crystal  symmetry  case  method  remark  electronic density of states near the Fermi level (within about 0.4 eV) [states/eV per atom]
orthorhombic Ti2AlBi  Pmma  -  LDA  doubtful  0.831
trigonal TaTiNb2C2  P3m1  superlattice, 2/2 stacking  GGA-PBE  -  0.592